{"formula": "second intermediate in the aqueous oxidation of the Si-P bond of SiH2(OH)-PH2 (a cluster model of phosphorus-doped silicon) by peracetic acid", "case": "3 further explicit waters, etchant at 1 mol/L, multistep oxidation; at this point: adduct after the oxidant has split", "xc": "B3LYP-D4/C-PCM", "Si–P distance to the leaving group [angstrom]": 2.653}